Calculated properties

| compound | space group | method | remark | energy of mixing from Sb2AsS2 and Sb2PS2 in the C2/m structure [meV/atom] |
|---|---|---|---|---|
| Sb₄AsPS₄ | Cm, monoclinic | r2SCAN+SOC | doubtful: it includes the strain energy of another functional's geometry | 3.816 |